The (111) surface of PtCu3 (space group Pm-3m) (6.5 Å film) was studied in PBE, where its work function φ equals 5.09 eV.